Within PBE+D3, rhombohedral ordered In0.5Ga0.5Se [R3m, No. 160] is found to have a C33 of 36.37 GPa and a C44 of 9.93 GPa.

HfSn2SiO8 [Cmmm] was studied in MACE-MPA-0 (machine-learned potential), where its G_VRH equals 106.6 GPa, its E_VRH equals 270.8 GPa, its Poisson's ratio (Voigt–Reuss–Hill average) equals 0.270, its polycrystalline longitudinal sound velocity equals 6.973 km/s, its speed of sound (shear waves, polycrystal) equals 3.914 km/s and its θ_D from elastic constants equals 576.7 K.

Within PBEsol, Sn3Sb [Pmmm] is found to have a B_0 of 57 GPa.

PtNi3Si4 [Pm] (-0.75% biaxial strain in the (001) plane) was studied in AM05, where its near-Fermi-level density of states (DOS, window half-width ≈ 0.2 eV) equals 0.290 states/eV per atom.